Calculated properties

Formula, Space group, Case, Method, Computed smallest direct gap [eV]
Li3MoO3F3, R3, "+2% biaxial strain in the (0001) plane, other dimensions held", HSE, 5.712